DFT results

Formula; Symmetry; System; Method; E_form [eV]
Cd2Zn4S3Te3; P3m1; neutral missing S atom (next to 1 Cd and 3 Zn), 48-atom cell, from the pure elements; r2SCAN; 3.2
In3Al3PAs5; R3; neutral P on the Al site (site 2 of 3), 24-atom cell, from the pure elements; MACE-MPA-0 (machine-learned potential); 2.2